DFT results

Q: What does DFT (r2SCAN) give for Sc4Cu4Al4InSn3 (Immm)?
A: The density of states within about 0.4 eV of the Fermi level is 0.370 states/eV per atom and the energy of mixing from ScCuAlSn and ScCuAlIn in the Pmmm structure is -4.686 meV/atom.